Calculated properties

[SevenNet-l3i5 (machine-learned potential)] scandium aluminum indium selenide (Sc8AlIn3Se4) (R-3m): shear modulus (Hill average) = 30.24 GPa, Young's modulus (Hill average) = 80.56 GPa, elastic constant C11 = 114.8 GPa, elastic constant C12 = 45.71 GPa, elastic constant C13 = 72.61 GPa, elastic constant C33 = 114.4 GPa
[HSEsol] rocksalt niobium(IV) carbide (Fm-3m), substitutional sodium impurity at the niobium site, 1/16 substitution: density of states within about 0.4 eV of the Fermi level = 0.299 states/eV per atom
[r2SCAN+D4] Al2SiS (I-42d): electron effective mass = 0.34 m_e
[r²SCAN] intermetallic PtAu (P63/mmc), neutral platinum vacancy defect, Pt-rich case, periodic cell with 48 atoms: formation energy = 1.1 eV
[GGA-PBEsol] rubidium potassium niobium oxide (RbK2Nb3O9) (P3m1): transverse speed of sound in a polycrystal = 2.876 km/s, elastic Debye temperature = 409.0 K
[GGA-PBEsol] famatinite Cu3SbS4 (I-42m), substitutional rhenium impurity at the copper site (site 1 of 2), 1/12 substitution: density of states within about 0.4 eV of the Fermi level = 0.371 states/eV per atom
[AM05] niobium boride (Nb3B2) (P4/mbm), substitutional gallium impurity at the boron site, 1/12 substitution (remark: doubtful: it includes the strain energy of another functional's geometry): substitution energy = 1.7 eV
[LDA] bismuth nitride (BiN9) (P-1), neutral nitrogen vacancy defect (site 9 of 9), calculated in a cell of 40 atoms: calculated widest gap near the Fermi level = 1.728 eV, calculated gap between filled and empty levels = 0.170 eV
[r²SCAN] yttrium scandium niobium oxide (YScNb2O8) (I-4): onset of strong absorption (10 per μm) = 4.477 eV, reflectance at 589 nm = 15.85 %, refractive index at 589 nm = 2.323, extinction coefficient at 589 nm = 0.000, refractive index at 193 nm = 2.682, extinction coefficient at 193 nm = 1.098
[MS-B86bl] tantalum tungsten molybdenum arsenide (TaW2MoAs6) (Cm), neutral tantalum antisite on the arsenic site (next to 1 As, 1 Mo, 2 Ta and 1 W), 30-atom cell, chemical potentials of the pure elements (remark: doubtful: it includes the strain energy of another functional's geometry): formation energy = 2.0 eV
[r²SCAN] CaAl2O4 (P21/m), (010) surface, 3.8 Å film: surface energy = 1.0 J/m2
[r²SCAN] Sr2Pd (I4/mcm): formation energy = -0.4 eV/atom
[GGA-PBEsol] Mn3Co4Pt (P4mm) (remark: doubtful): lattice constant a = 3.530 Å, lattice constant c = 7.072 Å
[optB88-vdW] SrCa2Zn3 (P4/mmm), (110) surface, 10.4 Å film: work function = 3.2 eV
[PBEsol+DMFT] intermetallic TiAg3 (Fm-3m): largest lasting moment of a d shell in the paramagnet = 0.569 μB, largest instantaneous moment of a d shell = 1.810 μB, mass enhancement of the quasiparticles = 1.415
[r²SCAN] Hf2AlB6 (P6/mmm): lattice constant a = 5.350 Å, lattice constant c = 3.424 Å, density = 8.780 g/cm³, mean distance to the nearest neighbour = 2.001 Å, shortest distance between two atoms = 1.766 Å
[r²SCAN] iron aluminum silicide (Fe2Al3Si) (Fd-3m): density of states within about 0.4 eV of the Fermi level = 0.536 states/eV per atom
[HSE] intermetallic AgIn3(11-20) surface (P-6m2), slab thickness = 6.5 Å (remark: doubtful: it includes the strain energy of another functional's geometry): surface energy = 0.4 J/m2
[r²SCAN] intermetallic La4Ir3Cu (Pmm2), neutral iridium vacancy defect (site 1 of 3), 32-atom cell, chemical potentials of the pure elements: formation energy = 1.0 eV
[GGA-PBEsol] zinc indium aluminum oxide (Zn2In3AlO8) (R-3m), neutral zinc vacancy defect, calculated in a cell of 28 atoms: net spin moment of the cell = 2 μB, largest spin moment on one atom = 0.458 μB
[r²SCAN] Rb2FeSe2O6 (R-3m), substitutional silver impurity at the iron site, 1/4 substitution: substitution energy = 0.7 eV
[LDA] Hf7C2N5 (I4/mmm) (remark: doubtful: it includes the strain energy of another functional's geometry): formation energy = -2.1 eV/atom
[PBEsol+DMFT] Ba2LaRuO6 (R-3) (remark: not the ground state): largest lasting moment of a d shell in the paramagnet = 2.404 μB, largest instantaneous moment of a d shell = 2.716 μB
[LDA] SnZnSeTe (Cm), neutral tellurium vacancy defect, 36-atom cell, chemical potentials of the pure elements (remark: doubtful: it includes the strain energy of another functional's geometry): formation energy = 1.2 eV
[r²SCAN] L12 Ni3Ge (Pm-3m), Pb substituting for Ge, 1 in 8: lattice constant a = 3.564 Å, mean distance from the doped site to its 12 nearest neighbours = 2.608 Å, change in volume per atom = 2.679 %
[MACE-MPA-0 (machine-learned potential)] Al2B5N7 (Cm), neutral nitrogen vacancy defect (site 1 of 4), 70-atom cell, chemical potentials of the pure elements (remark: doubtful: it includes the strain energy of another functional's geometry): formation energy = 4.3 eV
[HSE] hafnium gallium nitride (Hf2GaN) (P63/mmc) (remark: doubtful: it includes the strain energy of another functional's geometry): formation energy = -1.2 eV/atom
[SevenNet-0 (machine-learned potential)] intermetallic Sr2Ag4In3Al (P-4m2), neutral strontium vacancy defect, 30-atom cell, chemical potentials of the pure elements: formation energy = 2.4 eV
[GGA-PBEsol] intermetallic MgYAu4Zn2(11-20) surface (R-3m), slab thickness = 9.0 Å: surface energy = 1.1 J/m2
[r²SCAN] titanium arsenide (Ti2As) (Pnma), (001)-oriented surface, slab thickness = 12.2 Å: surface energy = 1.8 J/m2
[GGA-PBEsol] Mg2Pt3Si (R-3m), neutral Pt-on-Mg antisite, 24-atom cell, from the pure elements: formation energy = 1.4 eV
[HSE03] intermetallic WPt2(001) surface (Cmcm), slab thickness = 9.0 Å: work function = 5.4 eV